Computed values

Ca2BiI (R-3m)
functional: vdW-DF3-opt2
theoretical smallest direct gap: 1.086 eV

CaRu2GeAs (I4mm)
functional: r2SCAN
mean density of states in a window of roughly ±0.4 eV centred on E_F: 0.456 states/eV per atom